Computed values

[HSE06] In5GaN6 (P3m1): computed bandgap = 0.89 eV
[PET-MAD-S 1.6 (machine-learned potential)] Te2MoS9 (Cmmm): volume = 28.0 A^3/atom
[LDA] Ga6Se5S, two-dimensional crystal: EA = 3.70 eV
[PBE+D4] AlN (Fm-3m), +1.6% biaxial strain in the (111) plane: strain energy = 9.273 meV atom⁻¹, ⟨σ_∥⟩ (tension positive) = 10.95 GPa